second TS in the cleavage of the Mo-N linkage of the MoO₂(OH)-NHMoO₂OH cluster by H₃PO₄ in water, modelling the surface oxide on an Mo nitride, 3 further explicit waters, etchant at 1 mol/L, a path on which the metal first binds the new group; at this point: H transfer
functional: ωB97M-V/SMD//B3LYP-D4
Mo-N Wiberg bond order (bond to the leaving group): 0.41
intrinsic atomic orbital charge on the central Mo: 1.86 e
intrinsic atomic orbital charge on the leaving N: -0.94 e